First-principles data

compound, symmetry, theory, result
monoclinic Mg5Rh2Zn5, "C2/m, No. 12", r2SCAN, colour CIELAB (L*) 84; colour CIELAB (a*) -3; colour CIELAB (b*) 6; colour CIELAB (C*) 6
orthorhombic Nb3MnIr4, "Pmma, No. 51", r2SCAN, states at the Fermi level 0.63 per eV per atom
weberite-type Na2NiCrF7, -, r²SCAN+U, net moment 0.09 μB/atom
orthorhombic TlNiPtO4, "Imma, No. 74", r²SCAN+U, net moment 0.21 μB/atom
rhombohedral Mn2(PO4)3, "R-3, No. 148", r²SCAN+U, "electrons per atom (filled shells, Mn 3d) 4.7; band centre from the Fermi level (filled shells, Mn 3d) -4.22 eV; electrons per atom (filled shells, P 3p) 1.0; band centre from the Fermi level (filled shells, P 3p) -5.11 eV; electrons per atom (filled shells, O 2p) 4.9; band centre from the Fermi level (filled shells, O 2p) -2.94 eV"
hexagonal MgCuIn, "P-62m, No. 189", r2SCAN, nearest neighbours (Cu–In) 2.71 Å; nearest neighbours (Mg–Cu) 2.88 Å
Ti2Ge, Pnma, r2SCAN, plasma frequency 1.42 eV; rms Fermi velocity 1.41 ×10⁵ m/s; resistivity times mean free path 37.7 ×10⁻¹⁶ Ω m²; lowest plasma frequency 1.05 eV; highest plasma frequency 1.75 eV; resistivity times mean free path along best axis 26.9 ×10⁻¹⁶ Ω m²
Ca2NpO5, Cmcm, HSE06, theoretical band gap 3.88 eV
Cs2MnO4, Pnma, r²SCAN+U, hole mass (along b) 3.2 m_e
triclinic Sc12Ir3Br16, "P-1, No. 2", r²SCAN+rVV10, nearest neighbours (Sc–Br) 2.65 Å; nearest neighbours (Sc–Ir) 2.68 Å
tetragonal ZrAg2Zn, "P4mm, No. 99", r2SCAN, "electrons per atom (filled shells, Zr 4d) 3.4; band centre from the Fermi level (filled shells, Zr 4d) -1.62 eV; electrons per atom (filled shells, Ag 4d) 9.8; band centre from the Fermi level (filled shells, Ag 4d) -5.02 eV; electrons per atom (filled shells, Zn 3d) 9.9; band centre from the Fermi level (filled shells, Zn 3d) -7.44 eV"
orthorhombic Cu2MnGeS4, -, r2SCAN, mean spins with what they induce (Mn) 5 μB
orthorhombic AlHS, "Pnnm, No. 58", r²SCAN+rVV10, field gradient Vzz (Al) -4.61 ×10²¹ V/m²; field gradient's asymmetry (Al) 0.11; quadrupole coupling size (Al) 16.3 MHz; highest NQR line (Al) 4.89 MHz; field gradient Vzz (H) 1.04 ×10²¹ V/m²; field gradient's asymmetry (H) 0.04
rhombohedral Cs2Ca(TeO3)2, "R-3m, No. 166", r2SCAN, electron mass (in the ab plane) 1.5 m_e; electron mass (along c) 7.4 m_e
rhombohedral Ca2LaZn2Si2, "R-3m, No. 166", r²SCAN+rVV10, states at the Fermi level per eV per atom of its element (Ca 3d) 0.64; states at the Fermi level per eV per atom of its element (La 5d) 1.10; states at the Fermi level per eV per atom of its element (La 4f) 0.071; states at the Fermi level per eV per atom of its element (Zn 3d) 0.010; states at the Fermi level per eV per atom of its element (Si 3p) 0.12
tetragonal TiWZn, "P4/nmm, No. 129", r2SCAN, field gradient Vzz (Ti) -0.14 ×10²¹ V/m²; field gradient's asymmetry (Ti) 0.00; quadrupole coupling size (Ti) 0.833 MHz; highest NQR line (Ti) 0.179 MHz; field gradient Vzz (W) 8.88 ×10²¹ V/m²; field gradient's asymmetry (W) 0.00